optB88-vdW gives trigonal Sc₆TeSe₅ (P3m1) a ΔE_f of -1.5 eV/atom.

DFT (PBE) predicts that tetragonal CaCuO₂ (P4/mmm) (on the lattice of CaFeO2) has a density of electronic states g(E) within roughly 0.2 eV on either side of the Fermi level of 0.168 states/eV per atom and a mean carrier speed at the Fermi energy of 6.891 10⁵ m/s.